Simulation summary

With HSE06 ΔSCF on r²SCAN geometries, we obtain for the Sn_C-O_C complex in C [Fd-3m, #227] (charge 0, atom: Sn with 1 O at 1.88 Å and 6 C at 1.90 to 2.49 Å, part of the defect) (remark: such values missed their lab check, which had only other elements) a Sn 3d XPS chemical shift vs. Sn on the C site (q = 0) of 0.20 eV.

With r²SCAN ΔSCF, we obtain for the Li_i-Sn_Si complex in Si (charge +1, atom: Sn with 4 Si at 2.52 to 2.58 Å and 1 Li at 2.78 Å, part of the defect) (remark: such values missed their lab check, which had only other elements; one k-point can split like atoms by about 0.3 eV) a Sn 3d XPS chemical shift vs. Sn on the Si site (q = 0) of 0.42 eV, an initial-state contribution to the Sn 3d core-level shift relative to substitutional Sn on the Si site in charge state 0 of 0.43 eV and a core-hole screening contribution to the Sn 3d binding-energy shift with respect to substitutional Sn_Si with charge 0 of -0.01 eV.

With r²SCAN ΔSCF, we obtain for a vacancy of O next to interstitial H in rutile SnO2 [P42/mnm] (charge +1, atom: Sn with 5 O at 2.03 to 2.06 Å and 1 H at 2.12 Å, 2.1 Å from the defect) (remark: such values missed their lab check, which had only other elements; the H fills the vacancy) a Sn 3d core-level shift relative to the perfect crystal of 0.59 eV, a Sn 3d initial-state CLS vs. defect-free bulk of 0.74 eV and a final-state contribution to the Sn 3d core-level shift relative to the perfect crystal of -0.15 eV.

Calculations on the V_Zn-Sn_Ga complex in indium gallium zinc oxide (InGaZnO4) [P2/m, #10] (Ga and Zn ordered in rows, charge -1, atom: Sn with 5 O at 1.96 to 2.05 Å, part of the defect) with HSE06 ΔSCF on r²SCAN geometries (remark: such values missed their lab check, which had only other elements) yield a Sn 3d XPS chemical shift vs. Sn on the Ga site (q = +1) of -0.94 eV.